compound & symmetry & theory & lowest optical phonon at the zone centre (negative if imaginary) [cm⁻¹] \\
\hline
Cd₆Se₃TeS₂ & P2, monoclinic & PET-OMat-S (machine-learned potential) & 14.68 \\